DFT results

1. gaseous Nb(OEt)5: PBE0-D3(BJ) dipole moment 1.21 D, HOMO energy -7.56 eV, calculated HOMO-LUMO gap 6.63 eV, zero-point energy 923.7 kJ/mol, standard entropy at 298 K 681 J/(mol K), harmonic wavenumber of the strongest infrared band 1165 cm-1